First-principles data

r2SCAN meta-GGA predicts that Ba₂MgAg₄Zn₃ (P4̄m2) has a bare Drude plasma energy of 4.65 eV, a lowest bare plasma energy over all polarisations of 4.21 eV, a lowest plasmon energy of 8.21 eV, a −Re(ε)/Im(ε) at a wavelength of 633 nm of 0.97, an opaque-surface solar absorptance α_sol of 27 % and a luminous transmittance of a 10 nm thick film of 34 %. r2SCAN meta-GGA predicts that Zr₄Zn₂S (C2/m) has a bare Drude plasma energy of 3.07 eV, a lowest bare plasma energy over all polarisations of 2.66 eV, a lowest plasmon energy of 16.37 eV, a −Re(ε)/Im(ε) at a wavelength of 633 nm of 0.02, an opaque-surface solar absorptance α_sol of 46 % and a luminous transmittance of a 10 nm thick film of 28 %.